optB88-vdW predicts that KH₂PO₃S in Cm (-0.5% equibiaxial strain in (010)) has a mh* (harmonic average over directions) of 5.715 m_0.
r2SCAN gives CsPt2Te3 in R-3m a mh* (harmonic average over directions) of 0.789 m_0.
PBE predicts that K₄AgAuSbAs in Cm (+1.5% equibiaxial strain in (001)) has a mh* (harmonic average over directions) of 1.452 m_0.
mBJ gives CsCdP₃O₆ in R3 a mh* (harmonic average over directions) of 1.415 m_0.
PBEsol predicts that BePbSSe in P3m1 has a mh* (harmonic average over directions) of 0.424 m_0.
LDA predicts that Na₄Cl₃Br in Pmmm (remark: doubtful) has a mh* (harmonic average over directions) of 0.805 m_0.
r2SCAN predicts that cubic rubidium lead trichloride has a mh* (harmonic average over directions) of 0.208 m_0.
GLLB-SC predicts that MgCdZn₂S₄ in P3m1 (-2% uniaxial strain parallel to [0001]) has a mh* (harmonic average over directions) of 0.617 m_0.
PBE predicts that Ba₃AlPO₇ in P6₃mc has a mh* (harmonic average over directions) of 1.390 m_0.
PBEsol predicts that Ba₂ZrPbO₆ in Fm3̄m (-1% equibiaxial strain in (001)) (remark: doubtful) has a mh* (harmonic average over directions) of 1.254 m_0.
PBE predicts that diniobium pentoxide in P2/m (remark: doubtful) has a mh* (harmonic average over directions) of 1.988 m_0.
r2SCAN gives MgZnSiGeO₆ in R3 (-1.5% equibiaxial strain in (0001)) (remark: doubtful) a mh* (harmonic average over directions) of 3.362 m_0.
PBEsol predicts that Si2GeO6 in C222 (remark: doubtful) has a mh* (harmonic average over directions) of 3.024 m_0.
LDA predicts that Sc₂ZnSiO₆ in P2₁/c (+1.5% shear deformation between [100] and [010]) (remark: doubtful) has a mh* (harmonic average over directions) of 2.314 m_0.
PBEsol gives Ga₅AlN₆ in P3m1 a mh* (harmonic average over directions) of 0.538 m_0.
PBE predicts that Ta2O5 in Pmmn (+0.75% biaxial strain in the (100) plane) has a mh* (harmonic average over directions) of 2.342 m_0, an E_strained − E_unstrained of 1.479 meV/atom and an average in-plane normal stress (+ tensile, − compressive) of 2.377 GPa.